Calculated properties

| formula | symmetry | method | result |
|---|---|---|---|
| monoclinic Cr2Na3P3S12 | P2_1/c | r2SCAN | mean Bader charge on sodium atoms 0.89 e; mean Bader charge on chromium atoms 1.41 e; mean Bader charge on phosphorus atoms 1.62 e; mean Bader charge on sulfur atoms -0.86 e |
| trigonal Cu2Sc3Zn | P-3m1 | r2SCAN | mean Bader charge on scandium atoms 1.48 e; mean Bader charge on copper atoms -1.53 e; mean Bader charge on zinc atoms -1.39 e |
| triclinic C15H11NO4 | P-1 | r²SCAN+rVV10 | mean Bader charge on carbon atoms 0.31 e; mean Bader charge on hydrogen atoms 0.14 e; mean Bader charge on oxygen atoms -1.22 e; mean Bader charge on nitrogen atoms -1.29 e |
| tetragonal Cd2CsF6K | P4/mmm | r2SCAN | mean Bader charge on cesium atoms 0.91 e; mean Bader charge on potassium atoms 0.92 e; mean Bader charge on cadmium atoms 1.49 e; mean Bader charge on fluorine atoms -0.80 e |
| monoclinic CaPaRb2Se4 | P2/m | r²SCAN+rVV10 | mean Bader charge on rubidium atoms 0.79 e; mean Bader charge on calcium atoms 1.50 e; mean Bader charge on protactinium atoms 2.12 e; mean Bader charge on selenium atoms -1.30 e |
| tetragonal B2Fe5NbZr2 | P4/mbm | r2SCAN | mean Bader charge on zirconium atoms 1.57 e; mean Bader charge on niobium atoms 0.86 e; mean Bader charge on iron atoms -0.49 e; mean Bader charge on boron atoms -0.78 e |
| PdAg2Zn5 | I4/mmm | r2SCAN | mean Bader charge on palladium atoms -0.67 e; mean Bader charge on silver atoms -0.24 e; mean Bader charge on zinc atoms 0.23 e |
| Ca2RhHfO6 | P21/c | r2SCAN | mean Bader charge on calcium atoms 1.60 e; mean Bader charge on rhodium atoms 1.66 e; mean Bader charge on hafnium atoms 2.64 e; mean Bader charge on oxygen atoms -1.25 e |
| tetragonal Ga4Ti2Y | I4/mmm | r2SCAN | mean Bader charge on yttrium atoms 1.58 e; mean Bader charge on titanium atoms 1.03 e; mean Bader charge on gallium atoms -0.91 e |
| orthorhombic anhydrous calcium tartrate (CaH4C4O6) | C222_1 | r2SCAN | mean Bader charge on calcium atoms 1.69 e; mean Bader charge on hydrogen atoms 0.36 e; mean Bader charge on carbon atoms 1.14 e; mean Bader charge on oxygen atoms -1.28 e |
| tetragonal GaNb4Si | P4/mcc | r2SCAN | mean Bader charge on niobium atoms 0.60 e; mean Bader charge on gallium atoms -1.08 e; mean Bader charge on silicon atoms -1.32 e |
| tetragonal Ba2Ga3Sn4Zn | P-4m2 | r2SCAN | mean Bader charge on barium atoms 1.29 e; mean Bader charge on zinc atoms -0.11 e; mean Bader charge on gallium atoms -0.23 e; mean Bader charge on tin atoms -0.44 e |
| monoclinic AsCdCsSe3 | P2_1/c | r²SCAN+rVV10 | mean Bader charge on cesium atoms 0.82 e; mean Bader charge on cadmium atoms 0.76 e; mean Bader charge on arsenic atoms 0.48 e; mean Bader charge on selenium atoms -0.69 e |
| tetragonal LaRu2Si2 | I4/mmm | r2SCAN | mean Bader charge on lanthanum atoms 1.60 e; mean Bader charge on ruthenium atoms -1.01 e; mean Bader charge on silicon atoms 0.21 e |
| double perovskite DyNbO6Sr2 | - | r2SCAN | mean Bader charge on strontium atoms 1.62 e; mean Bader charge on dysprosium atoms 2.16 e; mean Bader charge on niobium atoms 2.87 e; mean Bader charge on oxygen atoms -1.38 e |
| monoclinic C12H12CoN10O2 | P2_1/c | r²SCAN+rVV10 | mean Bader charge on cobalt atoms 1.39 e; mean Bader charge on carbon atoms 0.34 e; mean Bader charge on oxygen atoms -1.27 e; mean Bader charge on nitrogen atoms -0.63 e; mean Bader charge on hydrogen atoms 0.28 e |
| tetragonal FeGeTi | I4/mmm | r2SCAN | mean Bader charge on titanium atoms 1.32 e; mean Bader charge on iron atoms 0.03 e; mean Bader charge on germanium atoms -1.35 e |
| cubic AuInY2 | Fm-3m | r2SCAN | mean Bader charge on yttrium atoms 1.63 e; mean Bader charge on gold atoms -1.79 e; mean Bader charge on indium atoms -1.48 e |
| orthorhombic AlCa2Zn3 | Fmmm | r2SCAN | mean Bader charge on calcium atoms 1.36 e; mean Bader charge on zinc atoms -0.85 e; mean Bader charge on aluminum atoms -0.18 e |
| cubic IrRuScTa | F-43m | r2SCAN | mean Bader charge on scandium atoms 1.58 e; mean Bader charge on tantalum atoms 1.31 e; mean Bader charge on ruthenium atoms -1.06 e; mean Bader charge on iridium atoms -1.83 e |
| cubic Al2CoS4 | Fd-3m | r2SCAN | mean Bader charge on cobalt atoms 0.98 e; mean Bader charge on aluminum atoms 2.37 e; mean Bader charge on sulfur atoms -1.43 e |
| monoclinic CsRbTe3Ti | C2/m | r²SCAN+rVV10 | mean Bader charge on cesium atoms 0.79 e; mean Bader charge on rubidium atoms 0.80 e; mean Bader charge on titanium atoms 1.49 e; mean Bader charge on tellurium atoms -1.03 e |
| orthorhombic rubidium vanadyl phosphate (RbVO(PO4)) | P2_12_12_1 | r²SCAN+U | mean Bader charge on rubidium atoms 0.91 e; mean Bader charge on vanadium atoms 2.12 e; mean Bader charge on phosphorus atoms 3.87 e; mean Bader charge on oxygen atoms -1.38 e |
| rhombohedral Li2MgO8Pd3 | R-3m | r2SCAN | mean Bader charge on lithium atoms 0.91 e; mean Bader charge on magnesium atoms 1.75 e; mean Bader charge on palladium atoms 1.48 e; mean Bader charge on oxygen atoms -1.00 e |